| compound | system | theory | remark | ¹⁷O quadrupole coupling constant (C_Q) [MHz] |
|---|---|---|---|---|
| amorphous ternary oxide containing gallium and zinc in a mole ratio of 5 to 1 | O atom (bonded to 2 Ga and 1 Zn; to 3 Ga and 1 Zn without the defect; 2.42 Å from the defect) at interstitial H (charge +1; as a hydroxyl; nearest metals Ga at 2.5 Å, Ga at 2.5 Å, Zn at 2.5 Å, Zn at 2.5 Å and Ga at 2.6 Å) | HSE06 on r2SCAN geometries | such values missed their lab check; a learned potential made the glass; includes a lasting rearrangement of the glass | 5.09 |
| amorphous ternary oxide containing indium and zinc in a mole ratio of 5 to 1 | O atom (bonded to 4 In; to 3 In without the defect; 2.35 Å from the defect) at interstitial H (charge -1; as H on metal; nearest metals In at 1.9 Å, In at 1.9 Å, In at 2.1 Å, In at 3.0 Å and In at 3.2 Å) | LAK on r2SCAN geometries | such values missed their lab check; a learned potential made the glass; usually not the lowest form at this charge | 0.91 |